r²SCAN run on orthorhombic CuNZr3 (Cmcm, no. 63) finished: formation energy per atom = -0.95 eV atom⁻¹
rev-vdW-DF2 run on orthorhombic ScTe5 (Cmcm, no. 63) finished: formation energy per atom = -0.47 eV atom⁻¹